First-principles data

compound	symmetry	system	functional	result
cubic yttrium germanide YGe3	Pm-3m	-	TM	heat of formation -0.52 eV atom⁻¹
tetragonal scandium copper oxide ScCu2O4	I4_1/a	-	MACE-MPA-0 (machine-learned potential)	average volume per atom 10.2 Å³/atom
tetragonal scandium indium nitride ScInN2	P4/nmm	-	PBEsol	heat of formation -0.96 eV atom⁻¹
orthorhombic W3Fe intermetallic	Cmmm	-	PBEsol	heat of formation 0.09 eV atom⁻¹
cubic TiAg2In intermetallic	F-43m	on the lattice of ZrAg2In	r2SCAN	electrical resistivity at 300 K 58.7 μΩ·cm
rhombohedral NSSc2	R3m	-	PET-OMat-S (machine-learned potential)	wavenumber of the lowest-lying optical phonon at the Brillouin zone centre (negative if imaginary) 210.3 1/cm
trigonal Pt3S2Se4	P3m1	-	r2SCAN+rVV10	wavenumber of the lowest-lying optical phonon at the Brillouin zone centre (negative if imaginary) 25.98 1/cm
tetragonal Bi2CdGe	I-42d	-	r2SCAN+SOC	electronic DOS in a window of about ±0.2 eV centered on the Fermi energy 0.137 states/eV per atom